DFT results

Mn1 P4 Ru1 (No. 10)
functional: PBEsol
lowest optical phonon at the zone centre (negative if imaginary): 172.9 cm⁻¹

MgHgZn3S5 (R3m)
functional: PBEsol
lowest optical phonon at the zone centre (negative if imaginary): 27.13 cm⁻¹

Hf2S (P63/mmc), +2.4% biaxial strain in the (10-10) plane
functional: PBEsol
lowest optical phonon at the zone centre (negative if imaginary): 69.96 cm⁻¹

MgCdZnSe3 (Imm2)
functional: PET-MAD-S 1.6 (machine-learned potential)
lowest optical phonon at the zone centre (negative if imaginary): 48.25 cm⁻¹
mean lattice thermal conductivity at 300 K: 7.735 W/(m K)
mean lattice thermal conductivity at 300 K with a single isotope of each element: 8.042 W/(m K)

Ga1 Lu2 (No. 139)
functional: MACE-MPA-0 (machine-learned potential)
lowest optical phonon at the zone centre (negative if imaginary): 68.04 cm⁻¹

Se1 Te2 (No. 160)
functional: r2SCAN+D3(BJ)
lowest optical phonon at the zone centre (negative if imaginary): 79.37 cm⁻¹

Al1 Bi1 Te3 (No. 11)
functional: PBEsol
lowest optical phonon at the zone centre (negative if imaginary): 22.12 cm⁻¹

epsilon-Ni3N
functional: PET-OMAD-S (machine-learned potential)
lowest optical phonon at the zone centre (negative if imaginary): 157.1 cm⁻¹

Ir1 Li1 Mg1 Sn1 (No. 216)
functional: HISS
lowest optical phonon at the zone centre (negative if imaginary): 135.9 cm⁻¹

N2 O1 Zr2 (No. 139)
functional: LDA
lowest optical phonon at the zone centre (negative if imaginary): 160.8 cm⁻¹

PoO2 (Fm-3m), +2% biaxial strain in the (001) plane
functional: HISS+SOC
lowest optical phonon at the zone centre (negative if imaginary): -183.7 cm⁻¹

B2 Cu1 Hf2 (No. 65)
functional: PET-OMAD-S (machine-learned potential)
lowest optical phonon at the zone centre (negative if imaginary): 127.0 cm⁻¹

Ga3BNAs3 (Cm)
functional: MACE-MPA-0 (machine-learned potential)
lowest optical phonon at the zone centre (negative if imaginary): 54.08 cm⁻¹

BaGeTeO6 (P-6c2)
functional: r2SCAN+D3(BJ)-ATM
lowest optical phonon at the zone centre (negative if imaginary): 56.58 cm⁻¹
mean electronic relative permittivity: 3.259
long-wavelength refractive index (mean over directions): 1.805
birefringence (extraordinary less ordinary index): -0.107

Cr1 Ni1 (No. 51)
functional: PBEsol
lowest optical phonon at the zone centre (negative if imaginary): 132.3 cm⁻¹

As2 Ba1 Mg2 O8 (No. 148)
functional: r2SCAN
lowest optical phonon at the zone centre (negative if imaginary): 78.45 cm⁻¹
mean electronic relative permittivity: 2.987
long-wavelength refractive index (mean over directions): 1.728
birefringence (extraordinary less ordinary index): -0.016